BeGa2S4 in I-4 by r²SCAN -> electron mass (in the ab plane) 0.40 m_e, electron mass (along c) 1.1 m_e
orthorhombic K3VTe2Se2 in Fmm2 by r2SCAN+rVV10 -> electron mass (along b) 0.80 m_e, electron mass (along a) 1.5 m_e, electron mass (along c) 2.1 m_e
monoclinic Tl2Y2UTe6 in C2/m by r2SCAN+rVV10 -> electron mass (along a) 2.9 m_e, electron mass (along b) 3.5 m_e
monoclinic C16H18BrNO4 in P21 by r2SCAN+rVV10 -> electron mass (along b) 6.6 m_e
trigonal Ba3SrTa2O9 in P-3m1 by r²SCAN -> electron mass (in the ab plane) 0.86 m_e, electron mass (along c) 1.0 m_e
tetragonal Hf2ZrNi4Bi4 in I-42m by r²SCAN -> electron mass (in the ab plane) 1.1 m_e, electron mass (along c) 0.54 m_e
rhombohedral NaCrSeS in R3m by r²SCAN -> electron mass (in the ab plane) 0.56 m_e, electron mass (along c) 0.94 m_e
hexagonal Sm3CoGaS7 in P63 by r²SCAN -> electron mass (along c) 3.3 m_e
tetragonal Cs2TaSeCl5 in I4mm by r2SCAN+rVV10 -> electron mass (in the ab plane) 1.6 m_e, electron mass (along c) 17 m_e
B-V2O5 in C2/c by r²SCAN -> electron mass (at 14° from a) 0.64 m_e, electron mass (along b) 2.4 m_e, electron mass (at 14° from the normal to the ab plane) 11 m_e
RbHgF in P4/nmm by r2SCAN+rVV10 -> electron mass (in the ab plane) 0.14 m_e, electron mass (along c) 8.2 m_e
monoclinic C10H12Br4CuN2 in C2/c by r2SCAN+rVV10 -> electron mass (at 2° from the normal to the bc plane) 20 m_e, electron mass (along b) 29 m_e